DFT results

With one-shot HSE06 on r²SCAN+rVV10 orbitals and geometries, we obtain for a free-standing (100) slab of polar orthorhombic (Pca21) ZrO₂ with 6 cation layers (polar axis along c, 2 HF adsorbed on each surface per 26 Å² cell) (remark: not checked against measurements) a surface energy (mean of both faces, relative to the crystal and free HF at 0 K) of -0.79 J/m², an energy relative to the bulk monoclinic (P21/c) phase and free HF at 0 K of -149.6 meV per cation, an energy of the crystal that it was cut from relative to the bulk monoclinic (P21/c) phase of 62.4 meV per cation and an energy change from the bare film (per HF taken up, negative if favorable) of -1.738 eV.

Calculations on a free-standing (010) film of 6 cation layers cut from monoclinic (P21/c) HfO2 (with 1 H2O taken up on each face per 26 Å² cell) with HSE06 on r²SCAN+rVV10 geometries (remark: the same calculation in r2SCAN+rVV10 missed its lab check) yield a surface energy (mean of both faces, relative to the crystal and free H2O at 0 K) of 0.67 J/m² and an energy change from the bare film (per H2O taken up, negative if favorable) of -1.260 eV.

Calculations on a free-standing (011) film of 8 cation layers cut from polar orthorhombic (Pca21) Hf0.5Zr0.5O2 (polar axis c, Hf and Zr in alternate planes, with 1 × (O replaced by N on the positive face and O replaced by F on the negative face) per 37 Å² cell) with one-shot HSE06 on r²SCAN+rVV10 orbitals and geometries (remark: not checked against measurements) yield a surface energy (mean of both faces, relative to the crystal and free HF and NH3 and H2O at 0 K) of 1.64 J/m², an energy relative to the bulk monoclinic (P21/c) phase and free HF and NH3 and H2O at 0 K of 545.9 meV per cation and an energy of the crystal that it was cut from relative to the bulk monoclinic (P21/c) phase of 66.1 meV per cation.